tetragonal Sc<sub>2</sub>In<sub>3</sub>Ga<sub>2</sub>N<sub>7</sub> (space group I4mm), at p = 2 GPa / DFT-r2SCAN / theoretical VBM–CBM gap 0.4 eV
monoclinic NbVS<sub>4</sub> (space group C2/m) / DFT (LDA) / density of states within about 0.4 eV of the Fermi energy 0.691 states/eV per atom / spin polarization near the Fermi level -6.00 % / largest local magnetic moment (spin contribution) 0.680 Bohr magnetons
rhombohedral La<sub>2</sub>SiBr<sub>2</sub> (space group R-3m) / optB88-vdW (remark: without LO-TO splitting) / highest-frequency Γ mode without LO–TO splitting 280 cm⁻¹
orthorhombic barium metatitanate, +4.5% [010]/[100] shear strain / DFT-PBEsol / theoretical minimum direct band gap 2.331 eV [lab value: unstrained BaTiO3 (tetragonal, P4mm): smallest direct gap = 3.05 eV (single crystal, 298 K, from k^2 extrapolation, optical absorption edge)]